Simulation summary

formula & case & functional & remark & H dissociation energy to interstitial H 5.8 Å into a-InGaZn$_{4}$O$_{7}$, E$_{F}$ at the VBM of a-InGaZn$_{4}$O$_{7}$ [eV] & binding energy of H relative to interstitial H at 5.8 Å into the amorphous InGaZn$_{4}$O$_{7}$, positive for bound, E$_{F}$ at the a-InGaZn$_{4}$O$_{7}$ midgap [eV] & E$_{B}$, positive when bound, relative to interstitial H 5.8 Å deep in amorphous InGaZn$_{4}$O$_{7}$, E$_{F}$ = E$_{CBM}$ of amorphous InGaZn$_{4}$O$_{7}$ [eV] \\
\hline
substitutional magnesium (Mg_Zn) with additional hydrogen near the a-HfO$_{2}$/a-InGaZn$_{4}$O$_{7}$ heterointerface & 2.3 Å into the a-InGaZn$_{4}$O$_{7}$ from interface 1 & HSE06 & one site in one model; not checked against measurements & 0.70 & 0.70 & 0.70 \\